Computed values

| crystal | symmetry | system | functional | theoretical bandgap [eV] |
|---|---|---|---|---|
| VMoN2 | P-6m2 | (11-20) surface, thickness t = 8.4 Å | HSE12s | 0.00 |
| BaCu2Al | Pmmn | - | HSE12 | 0.00 |
| UPTe | I4/mmm | (100) surface, 6.0 Å film | HSE06 | 0.00 |
| BaAuNiSn2 | - | thin film exposing the (100) face, ~9 Å thick, indexed on the ordered crystal's axes, outermost Sn replaced by In | HSE06 | 0.00 |
| SrNiTeO6 | P312 | (11-20) surface, 5.0 Å film | SCAN+rVV10 | 1.51 |
| KLiZnO2 | C2/m | - | HSE06 | 3.90 |
| NiAu8 | I4/mmm | - | HSE06 | 0.00 |
| Mg3AgCu2 | P4/mmm | (110) surface, thickness t = 8.8 Å | r2SCAN | 0.00 |
| AsSeCl | P63mc | sheet, 3 layers | HISS | 0.00 |
| Ba2IrPdIn4 | Amm2 | - | HSE06 | 0.00 |
| Pd8AgGa2 | C2/m | (110) surface, thickness t = 7.6 Å | LDA | 0.00 |
| ordered ZnSnAs1.5Sb0.5 | P1 | - | r²SCANh | 0.59 |